Calculated properties

Crystal & Case & Theory & Remark & ¹⁷O quadrupolar coupling constant C_Q [MHz] & Asymmetry η$_Q$ of the quadrupole coupling tensor \\
\hline
amorphous indium-zinc oxide (2:1 In:Zn) & O atom (bonded to 3 In and 1 Zn; 3.93 Å from the defect) at interstitial H (charge +1; as a hydroxyl; nearest metals In at 2.6 Å, In at 2.6 Å, In at 2.6 Å, In at 2.7 Å and Zn at 2.8 Å) & r2SCAN meta-GGA & such values missed their lab check; a learned potential made the glass; includes a lasting rearrangement of the glass & 4.04 & 0.79 \\